Simulation summary

YFeAl<sub>4</sub>(0 0 1) surface in Pmma, 13.3 Å thick film | r²SCAN | mean distance to the nearest neighbour 2.518 Å | distance between the film's outermost nuclei 11.54 Å | shortest distance between two atoms 2.296 Å
rock-salt plutonium monoantimonide(0 0 1) surface, 6.1 Å thick film | optB86b-vdW (remark: doubtful: it includes the strain energy of another functional's geometry) | surface energy 0.8 J/m2
TiRhCu<sub>4</sub> in F-43m, Sc-for-Ti substitution, 1 out of 4 | r²SCAN | density of states within about 0.4 eV of the Fermi level 0.626 states/eV per atom
Rb<sub>2</sub>LiCoCl<sub>6</sub> in P-3m1, neutral H at an interstitial site, 30-atom supercell | B1WC (remark: doubtful) | calculated widest gap near the Fermi level 0.990 eV | calculated gap between filled and empty levels 0.990 eV
HfTi2Se in Cmcm, (110) surface, 9.9 Å film | HSE06 (remark: doubtful: it includes the strain energy of another functional's geometry) | surface energy 2.0 J/m2
Ta3NbP4 in Imm2, neutral Nb vacancy, 32-atom cell, from the pure elements | MACE-MPA-0 (machine-learned potential) | formation energy 3.2 eV
KNaPtTe<sub>2</sub> in Cmc2<sub>1</sub>, Br-for-Te substitution (7-fold site), 1 out of 12 | MACE-MPA-0 (machine-learned potential) | substitution energy -0.2 eV
SrAu<sub>2</sub>Al<sub>2</sub> in P4/nmm | PBEsol | volume 21 Å³/atom
MnP-type RhSb(0 0 1) surface, 9.5 Å thick film | r²SCAN+SOC (remark: doubtful: it includes the strain energy of another functional's geometry) | surface energy 1.0 J/m2
Pt<sub>3</sub>NiO<sub>8</sub>, neutral Ni on the Pt site in a sheet, 36-atom supercell | LDA | ionization energy 7.4 eV
BiSbIn<sub>2</sub>O<sub>6</sub> in R3 | LDA (remark: doubtful: it includes the strain energy of another functional's geometry) | energy of mixing from BiInO3 and SbInO3 in the R3c structure 6.859 meV/atom
HgZnO2 in R-3m, (11-20) surface, 8.0 Å film | r²SCAN | surface energy 0.5 J/m2